DFT results

[PBEsol on r2SCAN+rVV10 geometries] a shorted capacitor of polar (Pca21) ZrO2 (001) between V-ended VN(111) electrodes, 8 cation planes thick, rock-salt VN strained to fit the film, abrupt single-domain model, polarization counted from cubic fluorite (remark: not checked against measurements; the electrode is strained by up to 5.0%): out-of-plane electric field in the film (negative when opposite to the polarization) = 2.1 MV/cm
[RPBE on r2SCAN+rVV10 geometries] ferroelectric Pca2_1 Hf0.5Zr0.5O2(001) film sandwiched between W(110) electrodes under short-circuit conditions, 8 cation planes thick, ordered alloy, bcc W strained to fit the film, abrupt single-domain model, polarization counted from cubic fluorite, with V in place of all the outermost cations and 1/2 O added for each outermost cation at its top interface, polarized toward the top interface (remark: not checked against measurements; sensitive to spin): out-of-plane electric field in the film (negative when opposite to the polarization) = 5.0 MV/cm
[PBEsol on r2SCAN+rVV10 geometries] a shorted capacitor of wurtzite Zn0.67Mg0.33O (0001) between Si-ended NiSi2(111) electrodes, 8 cation planes thick, ordered alloy with zigzag chains of the rarer cation, fluorite-type NiSi2 strained to fit the film, abrupt single-domain model (remark: not checked against measurements; carriers spilled into the film in r2SCAN+rVV10, so barriers and fields reflect a pinned band edge, not the interface): out-of-plane electric field in the film (negative when opposite to the polarization) = -0.1 MV/cm
[TASK on r2SCAN+rVV10 geometries] a shorted capacitor of polar (Pca21) Hf0.5Zr0.5O2 (001) on Ti-ended TiN(111) and under RuAl(110), 8 cation planes thick, ordered alloy, rock-salt TiN and CsCl-type RuAl strained to fit the film, abrupt single-domain model, polarization counted from cubic fluorite, polarized away from the top interface (remark: not checked against measurements; the film became distorted at an interface): out-of-plane electric field in the film (negative when opposite to the polarization) = -7.5 MV/cm
[LDA on r2SCAN+rVV10 geometries] W(110)/w-Al0.67Sc0.33N(0001)/W(110) capacitor in short circuit, 8 cation planes thick, ordered alloy with zigzag chains of the rarer cation, bcc W strained to fit the film, abrupt single-domain model, with 1/3 N added for each outermost cation at its top interface, polarized away from the top interface (remark: not checked against measurements): out-of-plane electric field in the film (negative when opposite to the polarization) = 1.3 MV/cm
[PBEsol on r2SCAN+rVV10 geometries] a shorted capacitor of polar (Pca21) Hf0.5Zr0.5O2 (001) between HfN(110) electrodes, 8 cation planes thick, ordered alloy, rock-salt HfN strained to fit the film, abrupt single-domain model, polarization counted from cubic fluorite (remark: not checked against measurements; the electrode is strained by up to 5.1%; a band edge may be pinned at the Fermi level): out-of-plane electric field in the film (negative when opposite to the polarization) = -3.1 MV/cm
[LDA on r2SCAN+rVV10 geometries] short-circuited capacitor of (100)-oriented tetragonal Hf0.5Zr0.5O2 (space group P42/nmc) with (110)-oriented platinum electrodes, 8 cation planes thick, ordered alloy, clamped to the polar phase's lattice, pseudocubic indices, fourfold axis in the plane along the polar phase's long axis, fcc Pt strained to fit the film, abrupt single-domain model (remark: not checked against measurements; the electrode is strained by up to 5.7%; an electrode reconstructed): out-of-plane electric field strength in the film = 0.2 MV/cm